Simulation summary

Crystal & Symmetry & Theory & Remark & Result & experiment \\
\hline
Bi2S3 & Pnma & HSE06+D3 & - & calculated least direct gap 1.89 eV; density 7.26 g/cm³; energy above competing phases -91 meV/atom & density = 6.643 g/cm³ (bismuthinite, native mineral, specific gravity); Bi2S3 (Pnma): smallest direct gap = 1.7 eV (electrodeposited film) \\
CsAlAs2S5 & C2 & an optimally tuned hybrid (PBE-based) & - & tuned share of exact exchange at short range 25.2 %; spread of the Wannier function that it's tuned on 2.26 Å² & - \\
LuZnSi & P-6m2 & r²SCAN & - & shear modulus 71 GPa; Young's modulus 171 GPa & - \\
LuNi4InSi & F-43m & r²SCAN & - & density 7.64 g/cm³; cohesive energy 4.12 eV/atom; states at Fermi level 0.444 per eV per atom & - \\
LiMo4S8 & R3m & r²SCAN & - & density 4.52 g/cm³; energy above competing phases 60 meV/atom; cohesive energy 4.64 eV/atom; states at Fermi level 0.40 per eV per atom & - \\
SrFeH8 & Ccce & r²SCAN & - & magnetic moment 0.0 μB/atom & - \\
NaSrFeF6 & P212121 & HSE06 & - & narrowing of the HSE06 gap on aligning the spins 0.04 eV; HSE06 gap with parallel spins 5.34 eV & - \\
MnWO4 & I41md & PBE+U & - & largest atomic moment 4.10 μB; magnetisation 0.00 T; lead of parallel spins over the best other order -4 meV per magnetic atom & MnWO4 (P2/c): ordered moment = 4.42 μB (for Mn) \\
TiWSi & P-62m & r²SCAN & - & formation energy -0.5 eV/atom & - \\
HoCuS2 & Pnma & r²SCAN & 4f levels left out & calculated band gap 1.9 eV & - \\
K2CuNbS4 & Fddd & r2SCAN+rVV10 & - & magnetic moment 0.0 μB/atom & - \\
NaPb2GdTe4 & I4/mmm & r²SCAN & - & calculated least direct gap 1.37 eV & - \\
V2MnGa & F-43m & PBE & - & formation energy -0.1 eV/atom & - \\
TlMnSe2 & P63/mmc & r²SCAN & - & magnetic moment 1.0 μB/atom & - \\
FeO & Pnma & r2SCAN+rVV10 & - & density 6.35 g/cm³; energy above competing phases 179 meV/atom; cohesive energy 5.18 eV/atom; states at Fermi level 0.12 per eV per atom & FeO (Fm-3m): density = 6 g/cm³ (300 K), cohesive energy = 932 kJ/mol, or 4.83 eV per atom (heats of formation) \\
K2Mn2O3 & P21/c & PBEsol+DMFT at 600 K & - & magnetic ions' share of the states at the poorer edge of the gap by DMFT, taken as 0 if there is no gap or a wide band sets it 0.0 % & - \\